Formula; Symmetry; Case; Method; Remark; Result; observed
zinc metasilicate; #161; -; PBEsol+D3; -; "strong-absorption onset (α = 10 μm⁻¹) 5.387 eV; reflectance at 589 nm 11.47 %; optical constant n at 589 nm 2.024; Im(ñ) at 589 nm 0.000; optical constant n at 193 nm 2.388; Im(ñ) at 193 nm 0.286"; ZnSiO3 (amorphous): refractive index = 1.65 (at 589 nm)
Mn4Fe2Pb3Ge3; #51; superlattice with 2/2 periodicity; PET-OMat-S (machine-learned potential); -; ΔH_f 0.1 eV/atom; -
Ta3Ga; Cmcm; -; DFT-r2SCAN; -; mean atomic volume 17 Å3/atom; -
Ba2La4FeCo; #160; superlattice with 1/1 periodicity; r²SCAN+rVV10; -; ΔH_f 0.2 eV/atom; -
Ba2Au2In; #71; -; MS-PBEl; doubtful: it includes the strain energy of another functional's geometry; ΔH_f -0.7 eV/atom; -
Ti4Co; I4/m; -; DFT-PBEsol; -; ΔH_f -0.2 eV/atom; -
LaYCo2Bi4; P4mm; 1 + 1 superlattice; DFT-PBEsol; -; "D(E) averaged from about 0.4 eV below to about 0.4 eV above E_F 0.650 states/eV per atom; spin polarization ratio near the Fermi energy -10.84 %; maximum local spin moment 0.926 μ_B"; -
Cr2Mn3Al; #123; -; SOGGA; -; mean atomic volume 11 Å3/atom; -